First-principles data

compound & symmetry & functional & result \\
\hline
ScSbSe$_3$ & P2$_1$/m, no. 11 & HSE06+D3 & calculated E$_{gap}$ 1.15 eV \\
Cs2BaZnCdS4 & Cm & PET-OMat-S (machine-learned potential) & bulk modulus 18 GPa \\